First-principles data

tantalum(III) nitride (space group #225), free-standing 1.91 nm thick (111) film, conduction along [1-21] at 300 K, 15 layers of atoms, each face ending in tantalum
functional: r2SCAN
remark: not checked against measurements
ballistic conductance per width (Fermi level shifted by -0.2 eV): 20.7 G₀/nm
ballistic conductance per width (Fermi level shifted by -0.1 eV): 21.8 G₀/nm
ballistic conductance per width (Fermi level shifted by +0.1 eV): 23.8 G₀/nm
ballistic conductance per width (Fermi level shifted by +0.2 eV): 24.3 G₀/nm